InAuCa2 (P4/mmm) / r²SCAN / wavenumber of the lowest-lying optical phonon at the Brillouin zone centre (negative if imaginary): 67.08 1/cm
Zr2GeC (R3m) / HSE06 (remark: without LO-TO splitting) / ω_max(Γ): 584 1/cm
Cs2AuAlH6 (Cm) / PET-OMat-S (machine-learned potential) / formation energy from the elements: -0.2 eV/atom
HfAg2LiNaS4 (P-42m) / vdW-DF3-opt1 (remark: doubtful) / m_h* (harmonic average over directions): 0.913 m_e / highest Γ-point phonon frequency of the simulation cell: 447.8 1/cm
Bi2Al2In3 (C2/m), cell parameters taken from In3Ga2Bi2 / r²SCAN (remark: doubtful: it relaxed to a cell whose proportions differ from the given one's by over 8%; without LO-TO splitting) / ω_max(Γ): 359 1/cm
NbZrB4 (Immm) / PBEsol / formation energy from the elements: -0.9 eV/atom
Rb2SrCdCl6 (Fm-3m), on the lattice of Cs2SrCdCl6 / LC-ωPBE / theoretical direct band gap: 11.11 eV
ordered Mo0.5W0.5Ge2 (Cmmm) / LDA / electronic density of states near the Fermi level (within about 0.2 eV): 0.275 states/eV per atom